{"compound": "Pd4CuSn", "space_group": "No. 12", "system": "neutral Va_Pd defect (next to 2 Cu, 7 Pd and 3 Sn), vs. pure elements, 36 atoms/cell", "method": "PBEsol", "formation energy [eV]": 1.09}
{"compound": "SrPbSe2", "space_group": "P4/mmm", "method": "HSE06", "calculated smallest direct gap [eV]": 1.299, "hole mass (harmonic mean over directions) [m_e]": 0.156}